Computed values

barium iron tantalate (Fm-3m, no. 225) / LDA / net magnetic moment μ: 0.48 Bohr magnetons per atom
intermetallic Fe2PtNi5 (P4/mmm, no. 123), +1% [001] uniaxial strain / PBE / net magnetic moment μ: 1.19 Bohr magnetons per atom
isoferroplatinum (FePt3) / r²SCAN (remark: not the ground state) / net magnetic moment μ: 1.19 Bohr magnetons per atom; vs experiment: FePt3 (disordered fcc, Fm-3m): saturation moment per atom 1 μB (disordered by cold working, low temperature)
L21 AlFeCo2, +1.5% [001] uniaxial strain / vdW-DF-cx / net magnetic moment μ: 1.24 Bohr magnetons per atom; vs experiment: unstrained AlFeCo2 (Heusler, Fm-3m): saturation moment per atom 1.3 μB (polycrystal, 4.2 K, SQUID magnetometry)
NiGa2O4 (R3m), +2.25% uniaxial strain along [0001] / PBE / net magnetic moment μ: 0.00 Bohr magnetons per atom
full-Heusler GaMnCo2 / AM05 / net magnetic moment μ: 1.03 Bohr magnetons per atom; vs experiment: saturation moment per atom 1 μB (cubic Heusler)
intermetallic TiNiCuAl (P4mm, no. 99), +2.4% biaxial strain in (001), no Poisson relaxation / PBEsol / net magnetic moment μ: 0.06 Bohr magnetons per atom
intermetallic Fe2Ru3Ni3 (Pmmm, no. 47), +2.4% [010] uniaxial strain / r²SCAN / net magnetic moment μ: 0.99 Bohr magnetons per atom
intermetallic MnFe2Ni9 (Cmmm, no. 65), pressurized to 9 GPa / PBEsol / net magnetic moment μ: 1.18 Bohr magnetons per atom
tungsten manganese aluminum oxide (W2MnAlO8) (Pc, no. 7) / r²SCAN / net magnetic moment μ: 0.00 Bohr magnetons per atom
manganese mercury germanide (Mn2HgGe) (Pmmm, no. 47) / PBE / net magnetic moment μ: 1.49 Bohr magnetons per atom
VTl2CS (P-6m2, no. 187) / RPBE / net magnetic moment μ: 0.19 Bohr magnetons per atom